Simulation summary

| Crystal | Symmetry | System | Functional | Remark | Result |
|---|---|---|---|---|---|
| β-Si3N4 (0001) surface with NH2 and NH densities of 6.0 and 6.0 nm⁻², respectively | - | reaction N-H* + N-SiH(NMe2)2* → (N)2SiH(NMe2)* + HNMe2 (later ligand exchange; following N-H* + SiH(NMe2)3 → N-SiH(NMe2)2* + HNMe2; the grafted Si is bonded to one NH of the surface), surface supercell of 1.50 nm² | ωB97M-V//r²SCAN+rVV10 with a CCSD(T) cluster correction | not checked against measurements; may be largely strain | energy of reaction to the separated products 1.40 eV; E_rxn, adsorbed final state, no desorption 1.11 eV; E_des of the gaseous product 0.29 eV |
| In-Ga-Zn oxide (amorphous, 1:3:6 metal atomic ratio) | - | O atom (bonded to 1 In, 1 Ga and 1 Zn; 3.08 Å from the defect) at an O vacancy holding one H (charge +1; as H on metal; the missing O was bonded to 1 In, 1 Ga and 2 Zn; nearest metals Ga at 1.9 Å, Zn at 2.0 Å, Zn at 2.4 Å, In at 2.8 Å and Zn at 3.6 Å) | r2SCAN | not checked against measurements; a learned potential made the glass; without the cell's charged background, about 0.2 eV higher per unit of positive charge; with the core hole its sign may differ | initial-state O 1s core-level shift (CLS) from the mean O binding energy in the defect-free film 0.10 eV; initial-state ΔBE(O 1s) vs. the same atom without the defect 0.11 eV |
| asymmetric 52.2° grain boundary (3 -4 0)/(2 -11 10) (Σ75) in fcc Cu | - | - | r²SCAN + Landauer transport | this method missed its lab check; may depend on the cell's size; a form of nearly equal energy has another resistance | RA 0.196 fΩ m²; average electron reflection coefficient 18.6 %; area-normalised Landauer conductance, G/A 0.9505 ×10¹⁵ S/m² |
| hexagonal S1 Sb3 Zr5 | P63/mcm, no. 193 | crystal structure from r2SCAN | r²SCAN with spin–orbit coupling | - | a-axis ρ₀λ figure of merit in the constant-mean-free-path approximation 33.6 ×10⁻¹⁶ Ω m²; resistivity–mean free path product for transport along c, constant-λ approximation 16.4 ×10⁻¹⁶ Ω m²; ρλ (constant λ, from direction-averaged σ) 24.9 ×10⁻¹⁶ Ω m² |
| diamond cubic Si | - | B_Si-Ni_i associate, spin-polarized, total moment 1 μB at charge state 0 and 0 μB at charge state -1 | HSE06 | - | charge-state transition level (0/−1) referenced to the VBM 0.55 eV; charge-state transition level (0/−1) under the CBM 0.59 eV |
| 4H-SiC(000-1) with all other sites capped by H | - | reaction SiH2Cl2(g) → SiHCl2* + H* (dissociative adsorption) at two neighbouring top atoms (bare C and bare C), surface supercell of 0.98 nm² | transition-state theory on HSE06-D3(BJ)//r²SCAN+rVV10 | r2SCAN+rVV10 missed its lab check on barriers; a spin crossing wasn't calculated | lg(r/s⁻¹) per free surface site, gas → TS, 1 Torr, 1100 °C 4.2; lg(r/s⁻¹) per free surface site, gas → TS, 1 Torr, 1350 °C 4.1; lg(r/s⁻¹) per free surface site, gas → TS, 1 Torr, 1600 °C 4.1 |
| oxygen vacancy occupied by one hydrogen atom in amorphous InGaZnO4 (quench rate 3 K/ps) | - | site-averaged | HISS + transition-state theory with r²SCAN prefactors | a learned potential made the glass; not checked against measurements; in r2SCAN it would probably ionise first at some sites | log10(k/s⁻¹) of the lowest-barrier metal-to-metal H hop at 100 °C, q = +1 -11.3; log10(k/s⁻¹) of the lowest-barrier metal-to-metal H hop at 250 °C, q = +1 -4.1; log10(k/s⁻¹) of the lowest-barrier metal-to-metal H hop at 400 °C, q = +1 -0.2 |
| a-SiO2 | - | one HF molecule, at one supercell's bottleneck, ringed by 8 Si and 8 O atoms and centred 2.17 Å from the nearest atom of the empty host, with a closest H–O contact of 1.58 Å | rev-vdW-DF2 on r²SCAN+rVV10 geometries | not checked against measurements; a learned potential made the glass | E_TS − E_gas for permeation (TS: highest point of the easiest path through the glass, gas: free-gas reference state) 0.09 eV; diffusion activation energy E_D (maximum along the most favourable pathway through the glass, measured from the most stable site) 0.45 eV |
| Ge-alloyed polar Pca2₁ ZrO2 with Ge on 6.25% of cation sites | - | σ = 0, single SQS configuration, Zr30Ge2O64 | LDA | not checked against measurements | cell parameter a 5.228 Å; lattice constant b 4.998 Å; c-axis lattice parameter 5.020 Å |
| cubic Ir | Fm-3m, no. 225 | substitutional vanadium atom | PBEsol + defect scattering theory | spin-orbit coupling would change it | Δρ_0/c in the dilute limit 2.17 μΩ cm per at.% |
| fluorinated β-Ga2O3(010), with 11.6 F per nm² | - | reaction Ga* + 3 F* + 2 C2H6(g) → Ga vacancy + GaF(C2H5)2(g) + 2 HF(g) at a top Ga atom (originally bonded to 3 F and 2 O), 1.37 nm² cell | RPBE//r²SCAN+rVV10 | r2SCAN+rVV10 missed its lab check on which materials etch; the surface is metastable, as it has a lower form | overall reaction energy per removed atom 3.90 eV |
| La- and F-doped o-HfO2 (Pca2₁), La on 6.25% of cation sites and F on 3.12% of anion sites | - | at zero stress, single quasirandom Hf30La2O62F2 supercell without domain walls, tensor axes: 1 long axis, 3 along P (P = 0 in fluorite) | r²SCAN+rVV10 | not checked against measurements | piezo coefficient d33 -2.4 pm/V; piezo coefficient d31 -3.4 pm/V; piezo coefficient d32 -1.2 pm/V; piezo coefficient d15 -3.0 pm/V; piezo coefficient d24 7.5 pm/V; clamped-film piezoelectric coefficient d33,f along c -3.81 pm/V |
| tetragonal Ca1 Cu4 P2 | P42/mnm, no. 136 | crystal structure from r2SCAN | HSE06 | - | ballistic conductance per unit area across the (001) plane 0.253 ×10¹⁵ S/m²; ballistic conductance per unit area across the (100) plane 0.159 ×10¹⁵ S/m²; ballistic conductance per unit area across the (110) plane 0.159 ×10¹⁵ S/m²; ballistic conductance per unit area across the (101) plane 0.250 ×10¹⁵ S/m²; ballistic conductance per unit area across the (111) plane 0.239 ×10¹⁵ S/m² |
| rhombohedral perovskite LaAlO3 | - | N_O-V_La associate, charge +2, C1 symmetry, local vibrational mode: the highest of 3 found about its light atoms | r2SCAN | its lab check passed, but had no case like this; the structure may be metastable in r2SCAN; further local modes may be missing | wave number within the harmonic approximation 1195 cm^-1; localised-mode wavenumber in the harmonic approximation for ¹⁵N rather than ¹⁴N on the defect's N site 1173 cm^-1 |
| bare MgO(100) | - | Mo atom (bonded to 2 O and 2 Cl, and to O of the surface) of intact adsorbed MoO2Cl2, coverage 0.71 per nm² | r²SCAN+rVV10 | a bond of the surface opens | shortest Mo-O bond distance 1.71 Å; longest Mo–O bond 1.72 Å; shortest Mo-Cl bond distance 2.31 Å; longest Mo–Cl bond 2.45 Å; adsorbate–surface Mo–O bond length 1.97 Å; vertical offset Δz from the highest non-H atom of the pre-adsorption surface 2.4 Å |
| wurtzite GaN | P63mc | Si on Ga's site next to interstitial H, charge 0, atom: Si with 1 H at 1.59 Å and 4 N at 1.82 to 1.93 Å, part of the defect | HSE06 ΔSCF on r²SCAN geometries | such values missed their lab check; the frozen core may make Si's shifts 10 to 20% too large | Si 2p BE shift referenced to the silicon-on-gallium defect with charge +1 -0.79 eV |
| In-Zn-O in the amorphous phase (In:Zn at. ratio 1:5) | - | In atom (bonded to 5 O; 3.13 Å from the defect) at interstitial H (charge +1; as a hydroxyl; nearest metals Zn at 2.4 Å, Zn at 2.4 Å, Zn at 2.6 Å, Zn at 2.7 Å and Zn at 2.7 Å) | r2SCAN | not checked against measurements; a learned potential made the glass; without the cell's charged background, about 0.2 eV higher per unit of positive charge; with the core hole its sign may differ | initial-state In 1s core-level shift (CLS) from the mean In binding energy in the defect-free film 0.21 eV; initial-state ΔBE(In 1s) vs. the same atom without the defect 0.07 eV |
| tetragonal As1 Nb1 | I41md, no. 109 | isolated [110] wire in vacuum, 0.8 nm in diameter,, wire stoichiometry Nb7As7, 14 atoms in the 1D unit cell | r2SCAN | this method missed its lab check on elements' work functions; partly reconstructed from the ideal cut | electron work function 4.36 eV |
| P substituting for W at the (114)[1-10] symmetric tilt grain boundary in C11b WSi2 | - | one solute atom per 0.82 nm² | RPBE | not checked against measurements | minimum segregation energy over all sites, relative to a substitutional site in bulk WSi2 (negative if bound) -2.10 eV |
| Si3N4 on the polar faces of GaN | - | Ga atom (bonded to 3 N at 1.92 to 1.98 Å; 1.8 Å from the defect's centre; 0.8 Å into the GaN from the interface at the Ga face (0001) of GaN) at an N vacancy (charge 0; spin moment 1 μB; 1.4 Å into the GaN from the interface at the Ga face (0001) of GaN) in a stack | r²SCAN ΔSCF on HSE06 geometries | atoms' shifts narrowly missed their lab check; one small model of the interface; the mean of any spin-split line; includes a move of the unpaired electrons, which photoemission may not show | shift in the gallium 2p core-electron binding energy from its mean inside the pristine GaN -0.10 eV |
| In-Ga-O in the amorphous phase (In:Ga at. ratio 1:1) | - | In atom (neighbours O at 2.06, 2.11, 2.14, 2.17 and 2.30 Å; nearest metal Ga at 2.92 Å; 2.34 Å from the defect) at an O vacancy (charge +1; the missing O was bonded to 3 In and 1 Ga; nearest metals Ga at 2.1 Å, In at 2.1 Å, In at 2.3 Å, In at 2.5 Å and Ga at 3.3 Å) | HSE06 on r²SCAN geometries | not checked against measurements; a learned potential made the glass; this method's Ga and In couplings were 30 to 70% too small in two measured radicals; the isotropic part lacks core polarization; this form is never the stable one in HSE06 | ¹¹⁵In isotropic hyperfine coupling constant 337 MHz; ¹¹⁵In HFCC (smallest-magnitude principal component) 323 MHz; intermediate-magnitude principal value of the ¹¹⁵In hyperfine tensor 325 MHz; ¹¹⁵In A-tensor principal value (largest by absolute value) 364 MHz |
| reaction Rh(acac)(CO)2* + H* → Rh(CO)2* + Hacac* on Si-terminated MnP-type RhSi(011) (axes b < a < c) | - | Hacac: acetylacetone (enol), acac: acetylacetonate | RPBE//rev-vdW-DF2 | this method puts whole depositions too far uphill | ΔE_r (each adsorbed species calculated separately) -0.50 eV |
| gas-phase dissociative ionization e⁻ + SnMe3(OH) → SnMe3⁺ + OH + 2 e⁻ | - | - | B2GP-PLYP-D3(BJ)//ωB97X-D3(BJ) | not checked against measurements | thermochemical threshold at 0 K 10.36 eV |
| Rh adatom on Ni(111) | - | - | transition-state theory on r²SCAN+rVV10 with RPBE's prefactor | this method missed its lab check on barriers; only a scale, as the barrier is under 3 kT | surface-diffusion hop rate per path, lowest-barrier direction, 25 °C 2.6e+11 s⁻¹; surface-diffusion hop rate per path, lowest-barrier direction, 100 °C 3.9e+11 s⁻¹; surface-diffusion hop rate per path, lowest-barrier direction, 250 °C 6.1e+11 s⁻¹; surface-diffusion hop rate per path, lowest-barrier direction, 400 °C 7.8e+11 s⁻¹ |
| substitutional F at the Mo site 1.5 Å below the Si-terminated Mo3Si(110) surface | - | F moves off-site on relaxation | rev-vdW-DF2 | metastable, as the impurity lies lower away from the site | Δz of F from the topmost clean-surface atoms (positive outward) 0.06 Å; off-centre displacement of the fluorine atom 1.93 Å; shortest F–Mo distance 2.12 Å; shortest F–Si distance 2.44 Å; Bader charge of the fluorine atom -0.75 e; maximum relaxation distance of any host atom 0.20 Å |
| bare Co(0001) | - | ordered monolayer of the thiol C2H6S (R-SH → RS* + ½ H2, R = ethyl), 3.81 molecules per nm², 1 per cell | BEEF-vdW on rev-vdW-DF2 geometries | not checked against measurements | monolayer formation energy per molecule from the uncoated substrate and the vapor (negative values favorable) -1.28 eV; bare-surface work function Φ_0 5.13 eV |
| α-BeO | - | Sb_Be, defects of charge +1, no scattering by free electrons or holes, mean over crystal directions | PBEsol (partly with r²SCAN force constants) + T-matrix and Boltzmann transport | the same calculation in r2SCAN missed its lab check on dopants that give free carriers; the defect's scattering is probably a little low | lattice thermal conductivity at 300 K for a defect concentration of 1 × 10¹⁷ cm⁻³ 370 W/(m·K); κ_ph (T = 300 K, n_def = 1 × 10¹⁸ cm⁻³) 358 W/(m·K); κ_ph (T = 300 K, n_def = 1 × 10¹⁹ cm⁻³) 289 W/(m·K); lattice contribution to the thermal conductivity at 300 K with 1 × 10²⁰ defects per cm³ 115 W/(m·K); lattice part of the thermal conductivity at 300 K with 1 × 10²¹ defects per cm³ 21.0 W/(m·K) |
| vacant O site in amorphous In–Ga–Zn oxide (In:Ga:Zn = 3:1:1) | - | mean over O sites coordinated by 3 In and 1 Zn | r2SCAN | a learned potential made the glass; not checked against measurements | site energy relative to the O-site mean in charge state +2 0.00 eV |
| cubic Ge | Fd-3m, no. 227 | Bi substituting for Ge at the (111) coherent twin boundary, charge q = +1, vs. the same site in the bulk crystal | r²SCAN (VASP) | not checked against measurements | E_seg (hexagonal stacking, 1.2 Å from the fault midplane) -0.073 eV; E_site at d = 2.1 Å from the fault center (cubic layer) -0.020 eV; E_site at d = 4.5 Å from the fault center (cubic layer) 0.003 eV; E_site at d = 5.3 Å from the fault center (cubic layer) -0.003 eV |
| organosilicate glass (SiCOH) in porous form (methyl:Si = 2:3, cell formula Si27C18O45H54) | - | one NH3 molecule, TS structure, migration bottleneck in one model cell, d(center–nearest atom) = 2.45 Å in the pristine glass, shortest contact r(H···H) = 2.29 Å | r²SCAN+rVV10 | the glass is a bond-switching model; the top is approximate, as no saddle converged | molecular Bader charge 0.01 e; maximum intramolecular bond distance 1.021 Å; max. glass-atom displacement 0.33 Å; host strain energy 0.03 eV |
| bixbyite In2O3 | - | C_O-N_O associate, charge +3, C1 symmetry, local vibrational mode: the highest of 7, shared by the defect's C and N | PBEsol at r²SCAN's lattice | its lab check passed, but had no case like this | wave number within the harmonic approximation 1494 cm^-1 |
| SiO2-on-Si3N4 structure | - | Si atom (bonded to 1 O at 1.70 Å and 1 N at 1.71 Å with an angle of 104°; 0.0 Å from the defect's centre; 0.2 Å into the amorphous Si3N4 from the interface) at a Si dangling bond (backed by two N and one O) (charge -1; 0.2 Å into the amorphous Si3N4 from the interface) in a stack | PBEsol ΔSCF on HSE06 geometries | atoms' shifts narrowly missed their lab check; one small model of the interface; the frozen core made Si's shifts 12% too large in test molecules | Si 2p core-level shift (CLS) referenced to the same atom in the defect-free cell -1.36 eV; contribution of initial-state effects to the silicon 2p XPS shift compared with the same atom without the defect -1.30 eV; final-state contribution to the Si 2p core-level shift relative to the same atom without the defect -0.06 eV |